DFT results

Task: estimate the r²SCAN result for Fe on the Co site in PdCoGe (P-62m, #189) (1 of 9 replaced) (remark: not the ground state).
Answer: maximum local spin moment 3.138 μB